First-principles data

one Al atom on free-standing pristine monolayer 1T-HfS2, at the transition state for passing through by r2SCAN+rVV10 (remark: the spin state depends on the k-mesh) => Hirshfeld magnetic moment of Al 0.01 μB, net spin magnetization 1 μB